Calculated properties

Calculations on SrRh₂(P₂O₇)₂ [P-1] with DFT (r2SCAN) yield a static k value of 8.0.